Computed values

Formula; System; Method; Remark; Quadrupole coupling C_Q of ⁶⁷Zn [MHz]
non-crystalline Ga-Zn oxide of metal composition Ga:Zn = 1:5; Zn atom (bonded to 4 O at 1.98 to 2.05 Å), non-defective cell, melt-quench realization 7; LAK on r²SCAN geometries; "such values missed their lab check; a learned potential made the glass"; -16.6
non-crystalline In-Zn oxide of metal composition In:Zn = 1:5; Zn atom (bonded to 5 O at 2.00 to 2.24 Å), non-defective cell, melt-quench realization 4; LAK on r²SCAN geometries; "such values missed their lab check; a learned potential made the glass"; 10.1